Calculated properties

Te3YZr2 (C2/m) / r²SCAN+rVV10 / mass density: 7.03 g/cm3 / decomposition energy ΔE_d (compound minus competing phases): 126 meV per atom / atomization energy per atom: 5.11 eV per atom / N(E_F): 0.65 per eV per atom